Calculated properties

With r²SCAN, we obtain for ordered Zr0.5Ti0.5S2 (P-1, #2) an average bond length from Zr to its 7 closest atoms of 2.608 Å.
With r²SCAN, we obtain for ZrWO4 (Pc) an average bond length from Zr to its 7 closest atoms of 2.154 Å and an average bond length from W to its 7 closest atoms of 2.076 Å.
With r²SCAN, we obtain for ordered Hf0.25Zr0.75Ge (Cm, #8) an average bond length from Zr to its 7 closest atoms of 2.831 Å and an average bond length from Hf to its 7 closest atoms of 2.828 Å.
Calculations on m-ZrO2 with r²SCAN yield an average bond length from Zr to its 7 closest atoms of 2.162 Å.